| compound | system | theory | shortest bond length Ti-O [Å] | longest bond length Ti-O [Å] | bond length Ti-O (to the adsorbate) [Å] |
|---|---|---|---|---|---|
| pristine anatase TiO$_2$(101) | surface Ti atom (bonded to 5 O, and to O of the adsorbate; 0.9 Å below the adsorbate-free surface's top heavy atom; one of 2 alike) beside intact adsorbed acetylacetone (enol), coverage 0.86 per nm² | r2SCAN+rVV10 | 1.79 | 2.04 | 2.64 |